DFT results

the reaction Zr(N(CH3)2)4(g) + 3 Al(CH3)3(g) → ZrAl3(s) + 4 CH3NCH2(g) + 5/2 C2H6(g) + 4 CH4(g) was studied in RPBE//rev-vdW-DF2 (remark: this method missed its lab check, putting depositions too far uphill), where its electronic energy change of the reaction, ΔE equals -0.52 eV, its thermodynamic driving force as ΔG of reaction at 200 °C, each gas at 1 bar equals -3.83 eV, its thermodynamic driving force as ΔG of reaction at 300 °C, each gas at 1 bar equals -4.49 eV and its thermodynamic driving force as ΔG of reaction at 400 °C, each gas at 1 bar equals -5.13 eV.

a Si dangling bond (backed by three Si) near the interface of HfSiO4 on Si(001) (0.6 Å into the Si from interface 1, the upper (001) face of Si against HfSiO4, total charge +1, reaction: Si-H + H in a bond of the channel → bare Si + H2) was studied in r²SCAN (remark: one path at one site in one model; the H2 is bound to the site; the reactants have a lower arrangement; the same calculation in HSE06 missed its lab check), where its E$_{TS}$ − E$_{IS}$ equals 0.76 eV and its reaction energy equals 0.31 eV.

An O atom (neighbours Ga at 1.82 Å (which has 4 O), Ga at 1.94 Å (5 O), In at 2.16 Å (6 O)) in amorphous In-Ga oxide (In:Ga = 2:1) (defect-free, quenched sample 5, 1 eV broadening, energy scale calibrated to ZnO's measured peak) was studied in LAK with a full core hole on r²SCAN geometries (remark: not checked against measurements; a learned potential made the glass), where its maximum cross-section σ$_{max}$ of the 1st of 3 O K-edge absorption peaks equals 1.00 Mb, its X-ray absorption cross-section σ at the 2nd of 3 O K-edge peaks equals 0.96 Mb and its absolute height of the 3rd of 3 oxygen K-edge absorption peaks equals 0.39 Mb.

A Ni$_\text{Al}$ center in ordered In$_{0.5}$Al$_{0.5}$P (P$\bar{4}$m2, no. 115) was studied in HSE, where its Ni–P nearest-neighbour bond length for charge 0 equals 2.30 angstrom, its Δr(Ni) from the lattice site, q = 0 equals 0.02 angstrom, its Ni–P nearest-neighbour bond length for charge -1 equals 2.34 angstrom, its Δr(Ni) from the lattice site, q = -1 equals 0.14 angstrom, its Ni–P nearest-neighbour bond length for charge -2 equals 2.33 angstrom and its Δr(Ni) from the lattice site, q = -2 equals 0.01 angstrom.

Within r²SCAN+rVV10, a shorted capacitor of tetragonal (P4mm) PbTiO3 (001) between VN(001) electrodes (16 cation planes thick, ending in TiO2 below and PbO above, rock-salt VN strained to fit the film, abrupt single-domain model, polarized away from the top interface, at the interface that the polarization points toward) (remark: not checked against measurements; the electrode is strained by up to 5.3%) is found to have a number of contacts per unit area between film O and electrode V atoms of 13.3 per nm², a length of the shortest contact between oxygen in the film and vanadium in the electrode of 2.07 angstrom, an average O(film)–V(electrode) contact distance of 2.07 angstrom, a number of contacts per unit area between film Ti and electrode N atoms of 6.6 per nm², a length of the shortest contact between titanium in the film and nitrogen in the electrode of 2.13 angstrom and an average Ti(film)–N(electrode) contact distance of 2.13 angstrom.

The Vac$_\text{O}$-Ti$_\text{Hf}$ associate in monoclinic hafnium(IV) oxide (P2$_{1}$/c, no. 14) (oxygen site having 3 hafnium neighbours, mean distance 2.08 Å, excess of spin-up over spin-down worth 2 μB at charge 0 and 1 μB at charge -1, charge -1 relaxed to a metastable form) was studied in r²SCAN (remark: the spin is unsure; this method missed its lab check), where its charge-state transition level (−1/0) referenced to the VBM equals 3.74 eV and its charge-state transition level (−1/0) under the CBM equals 0.85 eV.

Within r²SCAN+rVV10, the etch step (*Ge)3GeBr + Cl2(g) → (*Ge)2GeBrCl + *GeCl (Cl2 breaking the Ge-Ge back bond) on Ge(111) covered by 1 ML Br (one per top Ge atom) (1.25 nm² surface cell) (remark: other bonds change too) is found to have a zero-point contribution to the reaction energy, referenced to the separated reactants and taken to the product of -0.02 eV.

polar orthorhombic HfO$_{2}$ (space group Pca2_1) with 6.25% of the cations replaced by Ba and 12.5% by Ta (zero external stress, random alloy modelled by one Hf$_{26}$Ta$_{4}$Ba$_{2}$O$_{64}$ SQS) was studied in r²SCAN (remark: not checked against measurements), where its B$_{H}$ equals 173 GPa and its shear modulus (Voigt–Reuss–Hill average) equals 97 GPa.

A Ga atom (bonded to 5 O; 3.42 Å from the defect) at interstitial H (charge -1; as a hydroxyl; nearest metals Ga at 2.4 Å, Ga at 2.4 Å, Ga at 2.9 Å, Ga at 3.3 Å and Ga at 3.4 Å) in amorphous Ga$_{2}$O$_{3}$ (a-Ga$_{2}$O$_{3}$) was studied in HSE06 on r²SCAN geometries (remark: such values missed their lab check; a learned potential made the glass; metals trap two of the electrons; includes a lasting rearrangement of the glass; the sign means little, as η is near 1), where its C_Q(⁷¹Ga) equals 18.1 MHz.

Within ωB97X-D3(BJ), an intermediate of the gas-phase silylation Pt(acac)2 + SiH2Cl2 → Pt(SiHCl2)(acac) + Hacac (singlet, whose only reacting bonds are the old Pt-O and the new Pt-Si; Hacac: acetylacetone (enol), acac: acetylacetonate) is found to have a separation of the hydrogen and oxygen atoms between which the reaction forms a bond of 2.48 angstrom and a MBO(H–O) for the bond formed during the reaction of 0.00.

Within RPBE on rescaled PBEsol geometries, the [$\bar{1}$2$\bar{1}$0] step (for a miscut toward (0001)) on the (10$\bar{1}$1) surface of Co (cobalt metal) (P6$_{3}$/mmc, no. 194) (one-layer step derived from non-reconstructed vicinal (20$\bar{2}$3), 10.0 Å terraces capped by a narrowly spaced plane pair, energetically preferred edge termination at the PBEsol level, its lowest-coordination site being Co with 7 nearest neighbors) (remark: the same calculation in r2SCAN+rVV10 missed its lab check; depends on the convention for the terraces' area, here their perpendicular projection) is found to have a ledge formation energy per edge repeat unit of 195 meV and a step line energy of 77.7 meV/Å.

The Si$_\text{Al}$-N$_\text{O}$ associate in alpha-aluminum(III) oxide (charge +1, spin 1/2, about C1 symmetry, nucleus: Al with 5 O at 1.86 to 1.97 Å and 1 N at 1.93 Å, 1.93 Å from the atom with the most spin) was studied in r²SCAN on HSE06 geometries, where its quadrupole coupling constant C$_{Q}$(²⁷Al) equals -3.05 MHz and its Voronoi spin population of the atom equals -0.001 electrons.

Within r²SCAN, Mo$_{3}$Al (Pm$\bar{3}$n, no. 223) (Cr$_{3}$Si prototype, fully relaxed shear in the (001)[110] slip system) is found to have a τ$_{true}$ at shear strain γ = 1.4% of 1.56 GPa, a τ$_{true}$ at shear strain γ = 3.5% of 3.90 GPa, a τ$_{true}$ at shear strain γ = 7% of 7.67 GPa, a τ$_{true}$ at shear strain γ = 10.5% of 11.2 GPa, a τ$_{true}$ at shear strain γ = 14% of 14.5 GPa and a τ$_{true}$ at shear strain γ = 17.5% of 17.3 GPa.

Within HSE, the Cr$_\text{i}$-Au$_\text{Si}$ associate in Si (elemental silicon) (most stable configuration of each charge state) (remark: the spin is unsure) is found to have a relaxation volume in charge state +1 with the Fermi level at the valence band maximum of 11.0 Å³, an Ω$_{rel}$ for q = +1 with E$_{F}$ at the conduction-band minimum of 8.2 Å³, a strain derivative of the defect formation energy, dE_f/dε, for biaxial tension in the (001) plane, q = +1, E$_{F}$ at the VBM of -85 meV/%, a dE_f/dε for uniaxial stress ∥ [110] (ε > 0 in tension, q = +1, E$_{F}$ = E$_{VBM}$, min. over orientations) of -53 meV/% and a max. dE_f/dε over orientations (uniaxial stress ∥ [110], tensile ε > 0, q = +1, E$_{F}$ = E$_{VBM}$) of -27 meV/%.

Within HSE, nitrogen vacancy near the Al$_{2}$SiO$_{5}$/GaN(0001) interface (0.8 Å deep in GaN from interface 2, the N-polar (000$\bar{1}$) face of GaN in contact with Al$_{2}$SiO$_{5}$, coordinated by 3 Ga and 1 Si) (remark: one site in one model; one charge is only metastable; not converged with the cell's size; this method missed its lab check) is found to have a trap energy E$_{T}$ − E$_{V}$ for the -2/-3 transition, with respect to the GaN valence band of 4.46 eV, a (-2/-3) charge transition level below the CBM of GaN of -1.25 eV, a (-2/-3) charge transition level above the a-Al$_{2}$SiO$_{5}$ VBM of 5.41 eV and a conduction band minimum of amorphous Al$_{2}$SiO$_{5}$ minus the (-2/-3) charge transition level of 0.31 eV.

A He$_\text{i}$ center in RuSi (ruthenium monosilicide) (Pm$\bar{3}$m, no. 221) (ground-state configuration, He adjacent to 1 Si and 1 Ru) was studied in r²SCAN (remark: rough, from a coarse k-mesh), where its relaxation volume ΔV$_{rel}$ equals 9.7 Å³.